DFT results

Pd7Mn (space group Fm-3m)
functional: r2SCAN
D_calc: 11.13 g/cm3
signed distance to the hull of all other phases (positive above): -1 meV per atom
cohesive energy of the solid: 4.19 eV/atom
density of states at the Fermi level: 1.10 per eV per atom

CrGdB4 (space group Pbam)
functional: r2SCAN
D_calc: 6.98 g/cm3
signed distance to the hull of all other phases (positive above): -90 meV per atom
cohesive energy of the solid: 6.03 eV/atom
density of states at the Fermi level: 0.05 per eV per atom

CoK6Se4 (space group P63mc)
functional: r2SCAN
D_calc: 2.87 g/cm3
signed distance to the hull of all other phases (positive above): -4 meV per atom
cohesive energy of the solid: 2.99 eV/atom

Na2Zn2O3 (space group P21/c)
functional: r2SCAN
D_calc: 4.20 g/cm3
signed distance to the hull of all other phases (positive above): 6 meV per atom
cohesive energy of the solid: 3.52 eV/atom

umangite (Cu3Se2)
functional: r2SCAN
D_calc: 6.68 g/cm3
signed distance to the hull of all other phases (positive above): -29 meV per atom
cohesive energy of the solid: 3.54 eV/atom
density of states at the Fermi level: 0.77 per eV per atom
expt.: density = 6.604 g/cm³ (umangite, X-ray density)

PdBaGe2 (space group Pmmn)
functional: r2SCAN+rVV10
D_calc: 6.78 g/cm3
signed distance to the hull of all other phases (positive above): 15 meV per atom
cohesive energy of the solid: 4.37 eV/atom
density of states at the Fermi level: 0.30 per eV per atom

Zr2N (space group P42/mnm)
functional: r2SCAN
D_calc: 6.74 g/cm3
signed distance to the hull of all other phases (positive above): -34 meV per atom
cohesive energy of the solid: 6.77 eV/atom
density of states at the Fermi level: 0.43 per eV per atom

BiCs3 (space group P63/mmc), no spin
functional: r2SCAN
D_calc: 4.28 g/cm3
cohesive energy of the solid: 1.58 eV/atom
expt.: BiCs3 (phase not stated): density = 5 g/cm³ (X-ray density)

AlRbF4 (space group P4/mbm)
functional: r2SCAN+rVV10
D_calc: 3.89 g/cm3
signed distance to the hull of all other phases (positive above): -28 meV per atom
cohesive energy of the solid: 5.04 eV/atom

Ga2PbTe (space group I-42d)
functional: r2SCAN+rVV10
D_calc: 6.38 g/cm3
signed distance to the hull of all other phases (positive above): 185 meV per atom
cohesive energy of the solid: 2.98 eV/atom
density of states at the Fermi level: 0.00 per eV per atom

IrFe5Si2 (space group P-4m2)
functional: r2SCAN
D_calc: 9.40 g/cm3
signed distance to the hull of all other phases (positive above): 11 meV per atom
cohesive energy of the solid: 5.27 eV/atom

AgSbCl4 (space group C2/c)
functional: r2SCAN+rVV10
D_calc: 3.94 g/cm3
signed distance to the hull of all other phases (positive above): 43 meV per atom
cohesive energy of the solid: 2.76 eV/atom